DFT results

r2SCAN+rVV10 predicts that AgPbOBr (P4/nmm) has a lattice parameter a of 3.914 angstrom, a unit-cell parameter c of 13.80 angstrom, a density of 6.456 g/cm³, a mean NN distance of 2.545 angstrom, a shortest O nearest-neighbour distance of 2.304 angstrom and a longest O–neighbour distance in the first coordination sphere of 2.304 angstrom.
rVV10 gives C24H20ClNO2Se2 (P-1) (remark: without LO-TO splitting) a highest optical phonon frequency at Γ of 3122 cm-1.
hybrid DFT (HSE06) predicts that Y2TaN3O (Immm) has a theoretical Eg (direct) of 1.212 eV.
hybrid DFT (HSE06) gives Y2ZnPtO6 (C2/m) an atomic volume of 12 Å³/atom.
DFT (r2SCAN) predicts that Ta₃SiC (Cmcm) has an electronic DOS in a window of about ±0.2 eV centered on the Fermi energy of 0.398 states/eV per atom, an isotropic shear modulus μ (Hill approximation) of 136.0 GPa, a VRH-averaged elastic modulus E of 346.4 GPa, a Poisson's ratio (Voigt–Reuss–Hill average) of 0.274, a polycrystalline P-wave velocity of 5.650 km/s and an aggregate shear-wave velocity VS of 3.154 km/s.
DFT (r2SCAN) gives PtSn4-type IrSn₄ ((010)-plane biaxial strain: -1.2%) a longest Ir–neighbour distance in the first coordination sphere of 2.755 angstrom and an ε⊥ (normal to the (010) plane) of 0.976 %.
OFR2 gives CoPd₃Ge₂ (P3m1) an electronic DOS in a window of about ±0.4 eV centered on the Fermi energy of 0.497 states/eV per atom, a DOS spin polarization near EF of -14.92 % and a highest spin magnetic moment among all atomic sites of 1.340 Bohr magnetons.
DFT (r2SCAN) predicts that ScPb₂TaO₆ (P4/mmm) (at 16 GPa) has a lattice parameter a of 3.959 angstrom, a unit-cell parameter c of 7.967 angstrom, a density of 9.792 g/cm³, a mean NN distance of 2.098 angstrom, a shortest Pb nearest-neighbour distance of 2.650 angstrom and a longest Pb–neighbour distance in the first coordination sphere of 2.975 angstrom.
WC gives K₂LiScBr₆ (I4/m) a theoretical E_gap of 3.1 eV.
MS2 predicts that NaSnSb (P6₃mc) has a theoretical E_gap of 0.0 eV.
hybrid DFT (HSE06) predicts that chalcopyrite ZnGeAs₂ has a theoretical E_gap of 1.1 eV. Experimentally, it has a band gap of 1.15 eV.
r2SCAN+D3(BJ)-ATM predicts that C10H12Br2CuN4O2 (P-1) (at 1 GPa) has a magnetic moment of 0.0 μB/atom.